Calculated properties

r2SCAN+rVV10 gives GeTa2O7 in P21/c a volume per atom of 11.0 Å3/atom.
r2SCAN predicts that Mn4CuGe in No. 123 has a volume per atom of 14.1 Å3/atom.